amorphous InGaZnO4 (cooled at 270 K/ps), H atom (neighbours Ga at 1.80 Å (which has 4 O), Zn at 1.80 Å (4 O), Zn at 1.97 Å (4 O); nearest O at 2.39 and 2.40 Å) at interstitial H (charge -1; as H on metal; nearest metals Ga at 1.8 Å, Zn at 1.8 Å, Zn at 2.0 Å, Ga at 2.7 Å and In at 3.5 Å) / HSE06 on r2SCAN geometries (remark: such values missed their lab check, which had only other elements; a learned potential made the glass; usually not the lowest form at this charge) / quadrupole coupling C_Q of ²H: 0.048 MHz / field-gradient asymmetry η: 0.59